Calculated properties

Calculations on IrSbSe (P21/c) with HSEsol yield a calculated Eg^dir of 1.386 eV.